First-principles data

Within PBEsol, the neutral H_i defect in Cr2FeO8Sr in P-3m1 (36-atom cell, chemical potentials of the pure elements) (remark: doubtful) is found to have a defect formation energy of -0.38 eV.

A neutral Hg-on-S antisite (site 3 of 3) in HgZn5S3Se3 in Pmm2 (24-atom cell, from the pure elements) was studied in r2SCAN, where its defect formation energy equals 2.84 eV.

Within r2SCAN, the neutral Cu_i defect in AlCu2Hf in P63/mmc (32-atom cell, chemical potentials of the pure elements) is found to have a defect formation energy of 0.27 eV.

Within rMS-RPBEl, the neutral Ni_Zr defect in Al3CuNiPdZr3 in P-6 (27-atom cell, chemical potentials of the pure elements) (remark: doubtful: it includes the strain energy of another functional's geometry) is found to have a defect formation energy of 2.00 eV.

Within HSE06, a neutral Ge-on-Ti antisite (next to 3 Ge, 3 Si and 2 Ti) in Ti10Ge3Si3 in Amm2 (32-atom cell, from the pure elements) (remark: doubtful: it includes the strain energy of another functional's geometry) is found to have a defect formation energy of 2.39 eV.

A neutral Ir vacancy in W2IrRh in I4/mmm (32-atom cell, from the pure elements) was studied in PET-OMat-S (machine-learned potential), where its defect formation energy equals 3.90 eV.

Within PET-OMAD-S (machine-learned potential), the neutral V_Pt defect in PtRhScZn in F-43m (32-atom cell, chemical potentials of the pure elements) is found to have a defect formation energy of 1.94 eV.

The neutral V_K defect in CsKS in P4/nmm (24-atom cell, chemical potentials of the pure elements) was studied in MACE-MPA-0 (machine-learned potential), where its defect formation energy equals 1.37 eV.

The neutral V_Cu defect in CuRh2Sr3 in R-3c (24-atom cell, chemical potentials of the pure elements) was studied in vdW-DF-cx (remark: doubtful: it includes the strain energy of another functional's geometry), where its defect formation energy equals 0.64 eV.

A neutral Cl vacancy (site 1 of 2) in Na2ScAgCl6 in R3 (30-atom cell, from the pure elements) was studied in PBEsol, where its defect formation energy equals 4.06 eV.

Within HSE06, the neutral V_Zr defect in AgAl2Zr2 in P4/mbm (40-atom cell, chemical potentials of the pure elements) (remark: doubtful: it includes the strain energy of another functional's geometry) is found to have a defect formation energy of 3.36 eV.

Within BLYP, the neutral Ti_Ir defect in IrTi3 in Immm (Ti-rich limit, 36-atom supercell) (remark: doubtful: it includes the strain energy of another functional's geometry) is found to have a defect formation energy of 0.52 eV.

The neutral V_Te defect in Mo2Se3Te in R3m (24-atom cell, chemical potentials of the pure elements) was studied in N12 (remark: doubtful: it includes the strain energy of another functional's geometry), where its defect formation energy equals 2.56 eV.

Within vdW-DF2, a neutral F vacancy (2-fold site) in CsMgTlF4 in I4mm (35-atom cell, from the pure elements) is found to have a defect formation energy of 5.78 eV.

Within PBEsol, a neutral Yb-on-Hg antisite in YbHg in Pm-3m (32-atom cell, Yb-rich) is found to have a defect formation energy of 0.27 eV.

Within r2SCAN+D3(BJ)-ATM, the neutral N_i defect in AlN7Sc6 in R-3 (28-atom cell, chemical potentials of the pure elements) is found to have a defect formation energy of 3.12 eV.

A neutral Ta vacancy in TaMo2Si6 in C222 (36-atom cell, from the pure elements) was studied in PET-MAD-S 1.6 (machine-learned potential), where its defect formation energy equals 2.96 eV.

Within HSE06, a neutral Ni-on-Ti antisite in Ti2Ni3Cu3 in R32 (32-atom cell, from the pure elements) (remark: doubtful: it includes the strain energy of another functional's geometry) is found to have a defect formation energy of 2.45 eV.

A neutral Fe-on-Mn antisite in MnFeGa2 in P4/mmm (32-atom cell, from the pure elements) was studied in r2SCAN, where its defect formation energy equals 0.43 eV.

The neutral V_Nb defect (site 3 of 5) in FeNb14Pt in P4/mmm (32-atom cell, chemical potentials of the pure elements) was studied in r2SCAN+rVV10, where its defect formation energy equals 1.91 eV.

The neutral Nb_Al defect (site 1 of 4) in Al9CoMoNb in P312 (36-atom cell, chemical potentials of the pure elements) was studied in PBEsol, where its defect formation energy equals 0.05 eV.

Within HSE06, a neutral P vacancy (site 1 of 2) in Sr4P2ClBr in P2/m (32-atom cell, from the pure elements) (remark: doubtful: it includes the strain energy of another functional's geometry) is found to have a defect formation energy of 4.13 eV.

The neutral V_Rb defect in Br2CdCl2Rb2 in I4/mmm (35-atom cell, chemical potentials of the pure elements) was studied in MACE-MPA-0 (machine-learned potential), where its defect formation energy equals 3.77 eV.

A neutral Pd vacancy (site 3 of 4) in MgTi2Pd9 in P4/mmm (48-atom cell, from the pure elements) was studied in r2SCAN, where its defect formation energy equals 1.85 eV.

A neutral Cu-on-Pd antisite (5-fold site) in La2Pd3CuAl4 in P-4m2 (30-atom cell, from the pure elements) was studied in PET-MAD-S 1.6 (machine-learned potential), where its defect formation energy equals 1.20 eV.

The neutral V_Ge defect in Ge2NbRu3 in P4/mmm (24-atom cell, chemical potentials of the pure elements) was studied in r2SCAN, where its defect formation energy equals 1.37 eV.

A neutral F vacancy in LaSF in P63/mmc (24-atom cell, from the pure elements) was studied in SevenNet-0 (machine-learned potential), where its defect formation energy equals 5.07 eV.

The neutral Al_i defect in AlF3 in Pm-3m (Al-rich limit, 64-atom supercell) was studied in TM (remark: doubtful: it includes the strain energy of another functional's geometry), where its defect formation energy equals 6.74 eV.

The neutral Pd_Ag defect in AgCu2Pd3 in P-3m1 (54-atom cell, chemical potentials of the pure elements) was studied in PET-MAD-S 1.6 (machine-learned potential), where its defect formation energy equals 0.04 eV.

The neutral V_Cl defect (4-fold site) in BBrCl4Sc4 in C2/m (30-atom cell, chemical potentials of the pure elements) was studied in r2SCAN, where its defect formation energy equals 4.66 eV.

A neutral Ir-on-S antisite (site 2 of 2) in CuIrS2 in P21/m (32-atom cell, from the pure elements) was studied in LDA (remark: doubtful: it includes the strain energy of another functional's geometry), where its defect formation energy equals 4.17 eV.

Within MACE-MPA-0+D3(BJ) (machine-learned potential), the neutral V_Te defect (next to 3 Cd and 1 Zn) in Cd2SnTe5Zn2 in Cm (30-atom cell, chemical potentials of the pure elements) is found to have a defect formation energy of 2.15 eV.